1. one Si atom on free-standing graphene bearing a 21.8° tilt boundary built from pentagons and heptagons: transition-state theory on r²SCAN+rVV10 (remark: not checked against measurements; bonds of the sheet break open; a lower site may be missing; the atom probably desorbs more easily than it passes; rough, by a factor of ten or more; no tunnelling) lg(k<sub>cross</sub>/s⁻¹) for the barrier through the sheet (from the landing site, 25 °C) -56.2, lg A for crossing the sheet from the landing state, 25 °C, A in s⁻¹ 11.8, lg(k<sub>cross</sub>/s⁻¹) for the barrier through the sheet (from the landing site, 400 °C) -18.2, lg A for crossing the sheet from the landing state, 400 °C, A in s⁻¹ 11.9